Calculated properties

compound & symmetry & method & magnetic moment [μB per atom] \\
\hline
hexagonal WSiP$_{3}$ & P6$_{3}$/mmc, hexagonal & rev-vdW-DF2 & 0.00 \\